Calculated properties

compound & symmetry & theory & magnetic moment [Bohr magnetons per atom] \\
\hline
Bi2MnGaO6 & P1 & r²SCAN+U+rVV10 & 0.40 \\